Simulation summary

Q: What does r2SCAN with spin-orbit coupling in second variation give for Co3Pt4Sb (#139)?
A: The orbital magnetic moment of the most magnetic atom (r2SCAN) is 0.033 Bohr magnetons.